Computed values

crystal & system & functional & remark & result \\
\hline
H-passivated Si(100)-2×1 with each dimer atom bonded to one H & reaction Si-H* + Si(nPr)(OMe)3 → Si-OMe* + SiH(nPr)(OMe)2 (Si(nPr)(OMe)3 = trimethoxy(propyl)silane), 1.18 nm² cell, gas at 10 Pa & transition-state theory on rev-vdW-DF2//r2SCAN+rVV10 & this method missed its lab check on sticking probabilities & log10 of the net rate per site in s⁻¹, ignoring competing reactions (150 °C) -14.1; log10 of the net rate per site in s⁻¹, ignoring competing reactions (250 °C) -12.2; log10 of the net rate per site in s⁻¹, ignoring competing reactions (350 °C) -11.0; log10 of the net rate per site in s⁻¹, ignoring competing reactions (450 °C) -10.0 \\
gas-phase ion-pair dissociation e⁻ + VOCl2 → VCl2⁺ + O⁻ + e⁻ & - & ωB97M-V//ωB97X-D3(BJ) & not checked against measurements; unsure, as CCSD(T) disagrees & thermochemical threshold energy at 0 K 13.14 eV \\
gaseous WO(OiPr)2 & name: diisopropoxooxotungsten & ωB97M-V//ωB97X-D3(BJ) & not checked against measurements & adiabatic electron affinity 0.47 eV \\
vacancy-compensated Yb-doped Hf0.5Zr0.5O2 (monoclinic, P21/c) with 18.8% Yb on cation sites and 4.69% vacancies on O sites & stress-free, one quasi-random Hf13Zr13Yb6O61 cell & hybrid DFT (HSE06) & the monoclinic phase is strongly distorted & mean static permittivity (at fixed strain) 17.5; lowest principal static permittivity (at fixed strain) 15.7; middle principal static permittivity (at fixed strain) 17.7; highest principal static permittivity (at fixed strain) 19.1 \\
H-covered Si(001)-2×1, with its top two layers of Ge & reaction H* + H* → H2(g) (recombinative desorption; both atoms leave one Ge atom) with both atoms from the first of two neighbouring top atoms that aren't dimerised (GeH-H and GeH-H), 2.36 nm² cell & ωB97M-V//r2SCAN+rVV10 with a CCSD(T) cluster correction & not checked against measurements & reaction energy (to the separated products) 1.07 eV; reaction energy (to the adsorbed products, before desorption) 1.26 eV \\
Ge & rhodium at a substitutional site (Rh_Ge) & r2SCAN with HSE06 band edges & an unsure finite-size correction; this method missed its lab check on levels & zero phonon line (hole capture at charge -1) 0.43 eV \\
interstitial C at the coincidence interface of C54 TiSi2(001) with Si-terminated 3C-SiC(111) & one solute atom per 0.59 nm², matched at 3:7 surface cells, rotated by 10.7°, SiC strained by 1.6% and 1%, with a the shortest axis and c the longest & DFT-PBEsol & the same calculation in r2SCAN missed its lab check; an idealized interface, with no sites tried inside the SiC & Rice-Wang change in the work of separation per solute atom (negative if embrittling) (solute on the TiSi2 fracture surface) -0.50 eV \\
Ni adatom on a freestanding 2H-MoSe2 monolayer & - & r2SCAN+rVV10 & - & most stable charge with Fermi level in mid gap 0.00 e \\